{"compound": "TiTeSe", "space_group": "P3m1, trigonal", "method": "r2SCAN+rVV10", "nearest-neighbour bond length d(Ti–Se) [Å]": 2.53, "nearest-neighbour bond length d(Ti–Te) [Å]": 2.78}
{"compound": "NbZnAl", "space_group": "Imma, orthorhombic", "system": "(110) face, terminated by a half layer of Nb over ZnAl", "method": "r²SCAN", "surface energy [J/m2]": 2.25}
{"compound": "Al2O3", "system": "Mo migration by the interstitial mechanism, corundum, charge +3, unpaired electrons: 3", "method": "HSE", "remark": "1 of the search's elastic bands or relaxations gave no result, which could hide a lower path; this method missed its lab check", "diffusion barrier along [0 0 1] [eV]": 3.75}
{"compound": "MAX-phase Ta2GaC", "method": "r²SCAN", "nearest-neighbour bond length d(Ta–C) [Å]": 2.18, "nearest-neighbour bond length d(Ta–Ga) [Å]": 2.81}